When HfTa3Nb2C3 [P3m1] is calculated with AM05 (remark: doubtful), the density of states within about 0.2 eV of the Fermi level is 0.503 states/eV per atom.
When SnSb2Te4 [R-3m] (under biaxial strain of +1.2% in the (0001) plane) is calculated with HSE, the computed band gap is 0.5 eV.
We ran GGA-PBEsol on Y2InScN4 [C2/m] and found that its bulk modulus is 179 GPa.
We ran LDA on Ti4CP2N [P-3m1] (remark: doubtful: it includes the strain energy of another functional's geometry) and found that its formation energy is -1.4 eV/atom.
We ran r2SCAN0 on In2Gd2Se5S [Cm] and found that its largest spin moment on one atom is 7.054 μB.
When Mg4BrClI6 [Cm] is calculated with HSE06+D3, the density is 4.073 g/cm³, the mean distance to the nearest neighbour is 2.755 Å, the lattice constant a is 13.96 Å, the lattice constant b is 8.126 Å, the lattice constant c is 9.825 Å and the β of the conventional cell is 134.5 °.
When Nb2TaCN2 [Amm2] is calculated with PET-OMat-S (machine-learned potential), the shear modulus (Hill average) is 197.2 GPa, the Young's modulus (Hill average) is 486.7 GPa, the Poisson's ratio (Hill average) is 0.234, the longitudinal speed of sound in a polycrystal is 7.531 km/s, the transverse speed of sound in a polycrystal is 4.439 km/s and the elastic Debye temperature is 653.6 K.
We ran LDA on antiperovskite AlY3C and found that its formation energy is -0.5 eV/atom.
We ran HSE on Cd3Ir2Fe [P4/mmm] (using the FeIr2Al3 cell parameters) (remark: without LO-TO splitting) and found that its highest zone-center phonon frequency is 340 cm-1.
We ran SevenNet-0+D3(BJ) (machine-learned potential) on Cs2TeCl4I2 [I4/m] (remark: doubtful: it relaxed to a cell whose proportions differ from the given one's by over 8%) and found that its lowest optical phonon at the zone centre (negative if imaginary) is 12.97 cm⁻¹.
We ran HSE on Pb2AgBr5 [C2/c] (P = 1 GPa) and found that its computed smallest direct gap is 3.034 eV.
When B2 AgSc is calculated with GGA-PBEsol, the density of states within about 0.4 eV of the Fermi level is 1.038 states/eV per atom, the shear modulus (Hill average) is 32.51 GPa, the Young's modulus (Hill average) is 87.23 GPa, the elastic constant C11 is 115.5 GPa, the elastic constant C12 is 80.01 GPa and the elastic constant C44 is 48.74 GPa.
We ran GGA-PBEsol on Ga3Cu2Ta [P4/mmm] and found that its lowest optical phonon at the zone centre (negative if imaginary) is 44.35 cm⁻¹.
We ran HSE on Cd3Ni2Pd [P4/mmm] and found that its density of states within about 0.4 eV of the Fermi level is 0.305 states/eV per atom.
When Be2Cd3Se2Te3 [R3m] is calculated with GGA-PBEsol, the mean electron effective mass is 0.11 m_e.
We ran r²SCAN on SrIr2In2 [I4/mmm] and found that its density of states within about 0.2 eV of the Fermi level is 0.430 states/eV per atom, its Drude plasma energy (mean over directions) is 4.418 eV, its Drude plasma energy (in the basal plane) is 4.125 eV, its Drude plasma energy (along c) is 4.953 eV, its resistivity times mean free path, ρλ (mean over directions) is 17.16 10⁻¹⁶ Ω m² and its resistivity times mean free path, ρλ (in the basal plane) is 19.51 10⁻¹⁶ Ω m².